First-principles data

| Compound | Space group | Case | Functional | Result | measured |
|---|---|---|---|---|---|
| Ti2Mo2C3 | R3m | +1% biaxial strain in the (0001) plane | GGA-PBEsol | density of states within about 0.2 eV of the Fermi level 0.559 states/eV per atom; energy relative to the unstrained cell 3.682 meV/atom; mean in-plane stress, positive in tension 5.259 GPa | - |
| GaAlP2N4 | Pmm2 | - | PBE+D3(BJ) | density of states within about 0.2 eV of the Fermi level 0.127 states/eV per atom | - |
| Ti2GaAl | P4/mmm | +1.5% uniaxial strain along [110] | DFT-LDA | density of states within about 0.2 eV of the Fermi level 0.829 states/eV per atom; mean Fermi velocity 3.471 10⁵ m/s | - |
| AuCuPtSn | F-43m | - | rSCAN | density of states within about 0.2 eV of the Fermi level 0.347 states/eV per atom; mean Fermi velocity 10.03 10⁵ m/s | - |
| TaWCSi | R3m | - | GGA-PBE | density of states within about 0.2 eV of the Fermi level 0.721 states/eV per atom | - |
| WMoN2 | P-3m1 | +2.4% biaxial strain in the (0001) plane | DFT-LDA | density of states within about 0.2 eV of the Fermi level 0.456 states/eV per atom; mean Fermi velocity 6.937 10⁵ m/s | - |
| ordered ZnS0.2Te0.8 | I4/mmm | - | GGA-PBE | density of states within about 0.2 eV of the Fermi level 0.288 states/eV per atom | - |
| Ta3WN4 | Imm2 | (010) biaxial strain, ε = +2% | GGA-PBEsol | density of states within about 0.2 eV of the Fermi level 0.281 states/eV per atom; energy relative to the unstrained cell 19.27 meV/atom; mean in-plane stress, positive in tension 14.35 GPa | - |
| MnCoAl2 | P4/mmm | +2.4% biaxial (110) strain at constant perpendicular cell length | r2SCAN meta-GGA | density of states within about 0.2 eV of the Fermi level 0.575 states/eV per atom; mean Fermi velocity 4.188 10⁵ m/s; spin polarisation near the Fermi level -4.85 %; largest spin moment on one atom 2.937 μB | - |
| ThRu2Ge2 | I4/mmm | uniaxially strained by -0.8% along [110] | GGA-PBEsol | density of states within about 0.2 eV of the Fermi level 0.500 states/eV per atom; energy relative to the unstrained cell 0.951 meV/atom; uniaxial stress, positive in tension -2.066 GPa | - |
| CoNiSi4 | P4/mmm | uniaxially strained by -2.25% along [100] | GGA-PBE | density of states within about 0.2 eV of the Fermi level 0.199 states/eV per atom; energy relative to the unstrained cell 3.897 meV/atom; uniaxial stress, positive in tension -4.058 GPa | - |
| Mo4FeCoB4 | P4/m | +2% biaxial strain in the (110) plane | PW91 | density of states within about 0.2 eV of the Fermi level 0.576 states/eV per atom; spin polarisation near the Fermi level -16.67 %; largest spin moment on one atom 1.878 μB | - |
| PdSi | P4/nmm | - | MS2 | density of states within about 0.2 eV of the Fermi level 0.243 states/eV per atom; mean Fermi velocity 7.387 10⁵ m/s | - |
| TiNb4Ru5 | P4/mmm | - | WC | density of states within about 0.2 eV of the Fermi level 1.048 states/eV per atom | - |
| WP | P-6m2 | +1.5% biaxial strain in the (0001) plane | WC | density of states within about 0.2 eV of the Fermi level 0.419 states/eV per atom; mean Fermi velocity 6.339 10⁵ m/s; energy relative to the unstrained cell 7.494 meV/atom; mean in-plane stress, positive in tension 5.769 GPa | - |
| Ni3Cu3Sn2 | Pm | - | DFT-LDA | density of states within about 0.2 eV of the Fermi level 0.476 states/eV per atom | - |
| Hf3Pt | P6_3/mmc | 2.5 GPa | DFT-LDA | density of states within about 0.2 eV of the Fermi level 1.022 states/eV per atom | - |
| SnWS2Te2 | P3m1 | - | DFT-LDA | density of states within about 0.2 eV of the Fermi level 0.557 states/eV per atom | - |
| FePd | R-3m | - | GGA-PBE | density of states within about 0.2 eV of the Fermi level 0.910 states/eV per atom; mean Fermi velocity 3.729 10⁵ m/s; spin polarisation near the Fermi level -69.11 %; largest spin moment on one atom 2.918 μB | FePd (CuAu type, P4/mmm): ordered moment 2.9 μB (for Fe, ordered state) |
| WReSe4 | P-6m2 | - | SCAN | density of states within about 0.2 eV of the Fermi level 0.382 states/eV per atom; spin polarisation near the Fermi level 73.48 %; largest spin moment on one atom 0.786 μB | - |
| IrRu3 | Cmmm | 4 GPa | LDA (VWN) | density of states within about 0.2 eV of the Fermi level 1.770 states/eV per atom; mean Fermi velocity 3.504 10⁵ m/s; spin polarisation near the Fermi level -5.02 %; largest spin moment on one atom 0.480 μB | - |
| LiAlNb2O6 | Pmm2 | - | AM05 | density of states within about 0.2 eV of the Fermi level 0.401 states/eV per atom | - |
| ordered Ge0.5Si1.5C3 | Cm | - | GGA-PBE | density of states within about 0.2 eV of the Fermi level 0.163 states/eV per atom | - |
| NiSi | Pmmn | - | GGA-PBE | density of states within about 0.2 eV of the Fermi level 0.288 states/eV per atom; mean Fermi velocity 5.595 10⁵ m/s | - |